ScTeI7 (space group R-3) by r2SCAN+rVV10 -> enthalpy of formation -0.71 eV per atom